DFT results

compound & space group & functional & ε$_{1}$ at 633 nm & imaginary part of the dielectric constant at a wavelength of 633 nm \\
\hline
Zr6FeGe2 & P-62m & r²SCAN & -0.16 & 20 \\
B$_{2}$CFe$_{2}$Sc & I4/mmm & r²SCAN & -1.7 & 22 \\
Ta4Pt5Zn & P4/mmm & r²SCAN & -4.6 & 28 \\
yttrium nickel copper germanide Y$_{2}$Ni$_{3}$CuGe$_{4}$ & P$\bar{4}$m2 & r²SCAN & -3.3 & 11 \\
intermetallic Y$_{3}$Rh$_{2}$Au & P4/mmm & r²SCAN & -5.8 & 8.8 \\
intermetallic Y$_{6}$PtZn$_{5}$ & Cmmm & r²SCAN & 0.51 & 15 \\
intermetallic Y$_{5}$Cu$_{2}$Bi & I4/mcm & r²SCAN & -4.3 & 12 \\
Ti3Mn2Ag & P4/mmm & r²SCAN & 16 & 28 \\
potassium silver palladium chloride K$_{3}$Ag$_{2}$PdCl$_{9}$ & P$\bar{3}$m1 & r2SCAN+rVV10 & -1.7 & 3.2 \\
Pd12Sn3Sb & P4/mmm & r²SCAN & -8.7 & 34 \\
Ti2Ta3Si4 & P21/c & r²SCAN & 0.99 & 19 \\
BaCuP & P63/mmc & r²SCAN & 13 & 15 \\
intermetallic TaRuRhPd & Pmmm & r²SCAN & 12 & 45 \\
intermetallic La$_{5}$CoAl$_{2}$ & Pbam & r²SCAN & -2.4 & 21 \\
intermetallic NiPd$_{2}$Cu & P4/mmm & r²SCAN & -13 & 20 \\
Ta2Nb2C3 & C2/m & r²SCAN & 1.9 & 22 \\